We ran r2SCAN meta-GGA on the cobalt ruthenium silicide CoRu$_{4}$Si in P4/mmm and found that its cell volume per atom is 13 Å³/atom.

When Fe3AlC in R-3m is calculated with r2SCAN meta-GGA, the shear modulus G is 83 GPa and the Young's modulus of elasticity is 213 GPa.

We ran DFT (PBEsol) on intermetallic FeCoSn$_{2}$ in P2/m and found that its formation energy from the elements is -0.1 eV per atom.

When Mn6Fe7 in I4/mmm is calculated with r2SCAN meta-GGA, the cell volume per atom is 13 Å³/atom.

We ran r2SCAN meta-GGA on the cadmium beryllium sulfide CdBeS$_{2}$ in Pna2$_{1}$ and found that its lattice thermal conductivity along the most conductive direction at room temperature (BTE, r2SCAN) is 8.35 W/m-K.

We ran r2SCAN meta-GGA on the lanthanum manganese silicide LaMnSi in P4/nmm and found that its shear modulus G is 41 GPa and its Young's modulus of elasticity is 100 GPa.

We ran Boltzmann equation in r2SCAN+rVV10 on the hafnium platinum carbide Hf$_{6}$PtC$_{4}$ in Cmcm (remark: without scattering by electrons; metallic, and in good metals electrons carry most of the heat; the lattice part leaves out scattering by electrons, so may be too high) and found that its max/min LTC anisotropy at room temperature (DFT-r2SCAN + BTE) is 2.45, its κ$_{lat}$ along the lowest-conductivity axis (T = 300 K, BTE, r²SCAN) is 9.04 W/m-K and its direction-averaged lattice thermal conductivity κ$_{L}$ at room temperature from dispersion-corrected r2SCAN is 14.9 W/m-K.

When V3C2 in R-3m is calculated with r2SCAN meta-GGA, the shear modulus G is 156 GPa and the Young's modulus of elasticity is 388 GPa.

When the mercury aluminum sulfide HgAl$_{2}$S$_{4}$ in I$\bar{4}$ is calculated with TASK, the calculated E$_{g}$,dir^TASK − E$_{g}$,fund^TASK is 0.10 eV.

When the magnesium cadmium telluride MgCd$_{2}$Te$_{3}$ in Imm2 is calculated with r2SCAN+rVV10, the shear modulus G is 13 GPa and the Young's modulus of elasticity is 36 GPa.

When intermetallic Y$_{7}$Rh$_{3}$ in P6$_{3}$mc is calculated with Meep, on r2SCAN, the WGP extinction ratio at 365 nm is 27.1 dB and the wire-grid transmittance T at λ = 365 nm is 67 %.

We ran PBE0 on Na$_{2}$MgHf(PO$_{4}$)$_{2}$(SO$_{4}$) in Cc and found that its calculated minimum direct band gap is 7.26 eV, its calculated band gap with SOC is 7.20 eV, its ρ$_{calc}$ is 3.54 g/cm^3 and its energy relative to competing phases is 51 meV per atom.

We ran r2SCAN+rVV10 on NaInGeSe4 in P21/c and found that its formation energy from the elements is -0.7 eV per atom.

We ran r2SCAN+rVV10 on orthorhombic-I ZrO$_{2}$ and found that its B$_{0}$ is 227 GPa. In the lab, ZrO2 (Pbca) shows a bulk modulus of 220 GPa (high-pressure orthorhombic-I, powder, isothermal, zero-pressure value from 10-25 GPa data, derivative assumed 5, static compression).

When the sodium niobium oxide Na$_{5}$NbO$_{5}$ in C2/c is calculated with r2SCAN meta-GGA, the lattice thermal conductivity along the most conductive direction at room temperature (BTE, r2SCAN) is 3.83 W/m-K.

We ran r2SCAN meta-GGA on ordered Ga$_{0.875}$Al$_{0.125}$P in F$\bar{4}$3m and found that its formation energy from the elements is -0.6 eV per atom.